DFT results

r²SCAN run on Rb4Au7Sn2 (R-3m), (01-12) surface, ending in Au over 2 Rb finished: mean in-plane tensile surface stress = 1.0 N/m
r²SCAN run on intermetallic V2W5(31-1) surface (#12), outermost layer V2W5, subsurface V2W5 finished: mean in-plane tensile surface stress = 4.5 N/m
r²SCAN run on BaPd4B (barium palladium boride) (#62), (011) surface plane, outermost layer BaPd, subsurface PdB finished: mean in-plane tensile surface stress = 1.3 N/m
r²SCAN run on PdSn3 (Cmce), (110) surface, ending in 2 Sn over Pd finished: mean in-plane tensile surface stress = 0.0 N/m
r²SCAN+rVV10 run on Mg3Sb2 (magnesium antimonide) (#164), (10-11) surface plane, outermost layer Mg, subsurface Sb finished: mean in-plane tensile surface stress = 0.7 N/m
r²SCAN run on intermetallic CuAuSn(101) surface (#139), outermost layer a half-occupied layer of Cu, subsurface Au finished: mean in-plane tensile surface stress = 0.1 N/m
r²SCAN+rVV10 run on Ga2SnSe4 (gallium tin selenide) (#66), (001) surface plane, outermost layer a half-occupied layer of Sn, subsurface Se finished: mean in-plane tensile surface stress = -0.1 N/m
r²SCAN run on Fe3AlGe (iron aluminum germanide) (#166), (10-11) surface plane, outermost layer FeAl, subsurface Ge finished: mean in-plane tensile surface stress = -2.5 N/m